First-principles data

[MACE-MPA-0 (machine-learned potential)] orthorhombic ordered NbAs0.5P0.5 (space group Imm2), (001)-plane biaxial strain: +1.6%: mean atomic volume = 16.8 Å³ per atom
[DFT (PBE)] trigonal Co3Pd (space group P-3m1): total magnetic moment per atom = 1.33 μB per atom
[DFT (PBEsol)] rhombohedral Zn2ScAl3O8 (space group R-3m), ε_biax = +1.6% in the (0001) plane, all other strains zero: mean nearest-neighbor separation = 1.962 Å, shortest bond length from Sc to its first coordination sphere = 2.079 Å, maximum first-shell bond length around scandium = 2.079 Å
[WC] bcc Ta: density of states within about 0.2 eV of the Fermi energy = 1.317 states/eV per atom, average vF = 6.101 10⁵ m/s, Hill shear modulus = 64.68 GPa, modulus of elasticity (Hill average) = 175.7 GPa, single-crystal elastic constant C11 = 279.2 GPa, single-crystal elastic constant C12 = 169.7 GPa [experiment: shear modulus 69 GPa (0 K), Young's modulus 185 GPa (bcc), C11 260.23 GPa (cubic, single crystal, 298 K), C12 161 GPa (bcc)]
[PBE0] monoclinic CsCrP2Se7 (space group C2): total magnetic moment per atom = 0.27 μB per atom
[GFN1-xTB (tight binding)] tetragonal ordered Sn0.25Si0.75 (space group P-4m2): incompressibility = 80 GPa
[DFT (PBEsol)] ordered Hf0.5Zr0.5O2, nanosheet, +2% in-plane uniaxial strain perpendicular to the shortest lattice vector, other dimensions fixed: CBM depth below vacuum = 3.39 eV
[HSE06 hybrid DFT] Zn3SeTe2 (space group P3m1): theoretical band gap = 1.63 eV